With DFT-HSE06, we obtain for the carbon–vacancy complex (C_O–Vac_O) in α-quartz silica (remark: C_O–v_O(+1) has rearranged away from the named sites) a net magnetic moment of the defect with charge +1 of 1 Bohr magnetons.
Calculations on the carbon–nitrogen complex (C_Si–N_C) in 3C-silicon carbide with DFT-HSE06 yield a net magnetic moment of the defect with charge +1 of 0 Bohr magnetons and a net magnetic moment of the defect with charge 0 of 1 Bohr magnetons.
Calculations on the oxygen–sulfur complex (O_N–S_N) in wurtzite gallium nitride with DFT-HSE06 yield a net magnetic moment of the defect with charge +2 of 0 Bohr magnetons and a net magnetic moment of the defect with charge 0 of 0 Bohr magnetons.
Calculations on the nitrogen–nitrogen complex (N_O–N_O) in m-hafnium oxide with DFT-HSE06 yield a net magnetic moment of the defect with charge +4 of 0 Bohr magnetons, a net magnetic moment of the defect with charge +3 of 1 Bohr magnetons, a net magnetic moment of the defect with charge +1 of 1 Bohr magnetons and a net magnetic moment of the defect with charge -2 of 0 Bohr magnetons.
With DFT-HSE06, we obtain for the fluorine–oxygen complex (F_O–O_i) in cubic yttrium oxide [Ia-3] (remark: F_O–O_i(-1) has rearranged away from the named sites) a net magnetic moment of the defect with charge -1 of 0 Bohr magnetons.
With DFT-HSE06, we obtain for the calcium–chlorine complex (Ca_Ga–Cl_O) in monoclinic gallium oxide a net magnetic moment of the defect with charge +2 of 2 Bohr magnetons, a net magnetic moment of the defect with charge +1 of 1 Bohr magnetons and a net magnetic moment of the defect with charge 0 of 0 Bohr magnetons.
With DFT-HSE06, we obtain for the aluminum–vacancy complex (Al_B–Vac_B) in h-boron nitride [P63/mmc] (remark: Al_B–v_B(-3) has rearranged away from the named sites; Al_B–v_B(-3) may not be converged) a net magnetic moment of the defect with charge -3 of 0 Bohr magnetons.
Calculations on the indium–nitrogen complex (In_Ge–N_Ge) in diamond-cubic germanium [Fd-3m] with DFT-HSE06 yield a net magnetic moment of the defect with charge 0 of 0 Bohr magnetons and a net magnetic moment of the defect with charge -1 of 1 Bohr magnetons.
With DFT-HSE06, we obtain for Li on Al's site next to Ti on Al's site in wurtzite AlN [P63mc] (remark: another spin is within 0.1 eV) a net magnetic moment of the defect with charge +1 of 2 Bohr magnetons.
With DFT-HSE06, we obtain for the hafnium–tantalum complex (Hf_Zr–Ta_Zr) in baddeleyite (zirconia) a net magnetic moment of the defect with charge +1 of 0 Bohr magnetons and a net magnetic moment of the defect with charge 0 of 1 Bohr magnetons.
Calculations on Se on S's site next to Ti on Mo's site in 2H-MoS2 [P63/mmc] with DFT-HSE06 yield a net magnetic moment of the defect with charge 0 of 0 Bohr magnetons, a net magnetic moment of the defect with charge -1 of 1 Bohr magnetons and a net magnetic moment of the defect with charge -2 of 0 Bohr magnetons.
Calculations on Ca on La's site next to Mg on Al's site in rhombohedral LaAlO3 [R-3c] with DFT-HSE06 yield a net magnetic moment of the defect with charge 0 of 0 Bohr magnetons and a net magnetic moment of the defect with charge -2 of 0 Bohr magnetons.